Compound  System  Method  Remark  Result
fluorinated α-Al2O3(0001), with 15.3 F per nm²  ligand transfer F* + AlCl(CH3)2 → Cl* + AlF(CH3)2, which hands Cl to a top Al atom (originally bonded to 3 O and 3 F), 1.37 nm² cell  transition-state theory on rev-vdW-DF2//r2SCAN+rVV10  r2SCAN+rVV10 missed its lab check on barriers; a surface atom is also pulled from its site; the products lie above the transition state  log10 r (r in s⁻¹ per free site) from the gas phase at 1 Torr, 150 °C -12.1; log10 r (r in s⁻¹ per free site) from the gas phase at 1 Torr, 250 °C -9.7; log10 r (r in s⁻¹ per free site) from the gas phase at 1 Torr, 350 °C -8.0; log10 of the rate constant (s⁻¹) from the adsorbed state at 150 °C -3.6; log10 of the rate constant (s⁻¹) from the adsorbed state at 250 °C -0.5; log10 of the rate constant (s⁻¹) from the adsorbed state at 350 °C 1.5
pair of neutral Tc and Pd atoms in vacuum  lowest-lying state found, classical elastic scattering, repulsive part of the interaction, vs. relative kinetic energy  scalar-relativistic ωB97M-V  not checked against measurements  σ_MT(E = 100 eV) 4.59 Å²; σ_MT(E = 300 eV) 3.05 Å²; σ_MT(E = 1000 eV) 1.80 Å²; σ_MT(E = 3000 eV) 0.981 Å²